- zinc-blende GaP (space group F-43m), Pt on Ga's site, charge -2, spin 1/2, about Cs symmetry, nucleus: Pt with 4 P at 2.32 to 2.33 Å, part of the defect and with the most spin: r2SCAN on HSE06 geometries N↑ − N↓ in the atom's Voronoi cell 0.379 electrons
- diamond cubic Si (space group Fd-3m), S on Si's site next to Sb on Si's site, charge 0, spin 1/2, about C3v symmetry, nucleus: Si with 4 Si at 2.36 Å, 4.46 Å from the atom with the most spin, mean of 3 alike: PBEsol on HSE06 geometries (remark: the cell is far too small for this state) N↑ − N↓ in the atom's Voronoi cell 0.003 electrons
- rutile SnO2 (space group P42/mnm), Ga on Sn's site next to Ga on Sn's site, charge -1, spin 1/2, about Cs symmetry, nucleus: Sn with 6 O at 2.05 to 2.09 Å, 3.76 Å from the atom with the most spin: r2SCAN on HSE06 geometries N↑ − N↓ in the atom's Voronoi cell -0.001 electrons
- monoclinic HfO2 (space group P21/c), Nb on Hf's site next to Sc on Hf's site, charge +1, spin 1/2, about C1 symmetry, nucleus: Nb with 7 O at 1.88 to 2.28 Å, part of the defect, 4.27 Å from the atom with the most spin: PBEsol on HSE06 geometries N↑ − N↓ in the atom's Voronoi cell -0.002 electrons
- diamond-cubic germanium, complex formed by Si at a substitutional site and S at a substitutional site (SiGe–SGe), at the measured lattice, charge +1, spin 1/2, about Cs symmetry, nucleus: Ge with 4 Ge at 2.44 to 2.45 Å, 3.92 Å from the atom with the most spin: DD-PBE0 on HSE06 geometries N↑ − N↓ in the atom's Voronoi cell 0.032 electrons
- zirconium silicate (ZrSiO4) (space group I41/amd, no. 141), complex formed by substitutional Y on the Zr site and substitutional F on the O site (YZr–FO), charge +1, spin 1/2, about C1 symmetry, nucleus: Si with 4 O at 1.62 to 1.66 Å, 3.03 Å from the atom with the most spin: hybrid DFT (HSE06) N↑ − N↓ in the atom's Voronoi cell -0.004 electrons, local s-channel spin population (PAW-sphere projection) -0.001 electrons, l = 1 component of the spin population in the atom's PAW sphere -0.003 electrons
- zinc-blende Si0.5Ge0.5 (space group F-43m, no. 216), complex formed by substitutional Sb on the Si site and substitutional P on the Ge site (SbSi–PGe), an ordered alloy, charge +1, spin 1/2, about C3v symmetry, nucleus: Si with 4 Ge at 2.40 Å, 10.25 Å from the atom with the most spin, mean of 3 alike: hybrid DFT (HSE06) N↑ − N↓ in the atom's Voronoi cell 0.008 electrons, local s-channel spin population (PAW-sphere projection) 0.001 electrons, l = 1 component of the spin population in the atom's PAW sphere 0.002 electrons
- ordered Hf0.5Zr0.5O2 (space group Pc, no. 7), complex formed by substitutional Ta on the Hf site and substitutional Al on the Hf site (TaHf–AlHf), polar orthorhombic phase, Hf and Zr in alternate (001) planes, charge -1, spin 1/2, about C1 symmetry, nucleus: Hf with 7 O at 2.04 to 2.26 Å, 3.78 Å from the atom with the most spin: PBEsol on HSE06 geometries N↑ − N↓ in the atom's Voronoi cell 0.007 electrons
- tetragonal SrTiO3 (space group I4/mcm), Ru on Ti's site, charge 0, spin 1, about C1 symmetry, nucleus: Ru with 6 O at 1.90 to 2.01 Å, part of the defect and with the most spin: r2SCAN on HSE06 geometries (remark: some of the distortion may be the host's own) N↑ − N↓ in the atom's Voronoi cell 1.381 electrons
- corundum (aluminum oxide), complex formed by interstitial Cu and substitutional Ca on the Al site (Cu_i–Ca_Al), charge +2, spin 1, about C1 symmetry, nucleus: Cu with 6 O at 1.87 to 1.92 Å and 1 Al at 2.27 Å, part of the defect and with the most spin: PBEsol on HSE06 geometries N↑ − N↓ in the atom's Voronoi cell 0.871 electrons
- 4H-silicon carbide (space group P63mc, no. 186), complex formed by substitutional Be on the Si site and substitutional As on the Si site (BeSi–AsSi), 4H polytype, charge 0, spin 1/2, on the hexagonal site of Si and the quasi-cubic site of Si, about C1 symmetry, nucleus: Si with 4 C at 1.86 to 1.90 Å, 1.86 Å from the atom with the most spin, the highest in isotropic coupling's size of 3 such: PBEsol on HSE06 geometries N↑ − N↓ in the atom's Voronoi cell 0.010 electrons
- hexagonal La2O3 (space group P-3m1), N on O's site next to Sr on La's site, charge +3, spin 1/2, on the O site with 4 La at a mean 2.39 Å, about C1 symmetry, nucleus: La with 7 O at 2.34 to 2.78 Å, 3.78 Å from the atom with the most spin, mean of 2 alike: DD-PBE0 on HSE06 geometries N↑ − N↓ in the atom's Voronoi cell 0.004 electrons
- HfSiO4 (space group I41/amd), Mn on Hf's site, charge +2, spin 5/2, about Cs symmetry, nucleus: Si with 4 O at 1.60 to 1.64 Å, 3.51 Å from the atom with the most spin: DD-PBE0 on HSE06 geometries N↑ − N↓ in the atom's Voronoi cell -0.018 electrons
- alpha-quartz silica (space group P3221, no. 154), complex formed by interstitial Na and substitutional N on the O site (Na_i–N_O), charge -1, spin 1/2, about C1 symmetry, nucleus: Si with 4 O at 1.66 to 1.76 Å, with the most spin: DD-PBE0 on HSE06 geometries (remark: this charge is never the stable one) N↑ − N↓ in the atom's Voronoi cell 0.470 electrons
- beta-gallium(III) oxide, substitutional vanadium on the Ga site, charge +1, spin 1/2, on the Ga site with 6 O at a mean 2.00 Å, about Cs symmetry, nucleus: V with 6 O at 1.87 to 2.07 Å, part of the defect and with the most spin: DD-PBE0 on HSE06 geometries N↑ − N↓ in the atom's Voronoi cell 0.986 electrons
- cubic yttria, substitutional Ni on the Y site (NiY), charge 0, spin 1/2, on the Y site with 6 O at a mean 2.28 Å, about Ci symmetry, nucleus: Ni with 4 O at 2.00 Å, part of the defect and with the most spin: DD-PBE0 on HSE06 geometries N↑ − N↓ in the atom's Voronoi cell 1.144 electrons
- rutile TiO2 (space group P42/mnm), Ni on Ti's site, charge +1, spin 1/2, about C1 symmetry, nucleus: Ti with 6 O at 1.82 to 2.24 Å, 2.24 Å from the atom with the most spin: PBEsol on HSE06 geometries (remark: this charge is never the stable one; the ground state is unsure) N↑ − N↓ in the atom's Voronoi cell -0.013 electrons
- beta-silicon nitride, substitutional Bi on the Si site (BiSi), charge -2, spin 1/2, about Cs symmetry, nucleus: Si with 4 N at 1.67 to 1.77 Å, 2.92 Å from the atom with the most spin, mean of 2 alike: PBEsol on HSE06 geometries N↑ − N↓ in the atom's Voronoi cell 0.023 electrons
- zinc-blende gallium arsenide (space group F-43m, no. 216), complex formed by a vacancy on the Ga sublattice and substitutional B on the Ga site (VGa–BGa), charge 0, spin 3/2, about Cs symmetry, nucleus: As with 4 Ga at 2.45 to 2.47 Å, 8.35 Å from the atom with the most spin: PBEsol on HSE06 geometries (remark: the ground state is unsure; not a gapped ground state in this method) N↑ − N↓ in the atom's Voronoi cell 0.042 electrons
- wurtzite AlN (space group P63mc), Li on Al's site next to Sc on Al's site, charge +1, spin 3/2, about Cs symmetry, nucleus: Sc with 4 N at 2.03 to 2.08 Å, part of the defect, 3.02 Å from the atom with the most spin: r2SCAN on HSE06 geometries N↑ − N↓ in the atom's Voronoi cell 0.002 electrons
- wurtzite GaN (space group P63mc), Mg on Ga's site next to Mn on Ga's site, charge -1, spin 2, about Cs symmetry, nucleus: Mg with 4 N at 2.03 to 2.09 Å, part of the defect, 3.13 Å from the atom with the most spin: PBEsol on HSE06 geometries N↑ − N↓ in the atom's Voronoi cell 0.004 electrons
- sinoite (disilicon dinitride oxide), substitutional Co on the Si site (CoSi), charge +1, spin 3, about C1 symmetry, nucleus: Co with 1 O at 1.74 Å and 3 N at 1.80 to 1.91 Å, part of the defect and with the most spin: hybrid DFT (HSE06) N↑ − N↓ in the atom's Voronoi cell 3.095 electrons, local s-channel spin population (PAW-sphere projection) -0.004 electrons, l = 1 component of the spin population in the atom's PAW sphere 0.079 electrons, Nd↑ − Nd↓ in the atom's PAW sphere 2.968 electrons
- carbon (C) (space group Fd-3m, no. 227), complex formed by S at a substitutional site and O at a substitutional site (SC–OC), charge +1, spin 1/2, about Cs symmetry, nucleus: C with 4 C at 1.53 to 1.55 Å, 2.33 Å from the atom with the most spin, mean of 2 alike: r2SCAN on HSE06 geometries N↑ − N↓ in the atom's Voronoi cell 0.041 electrons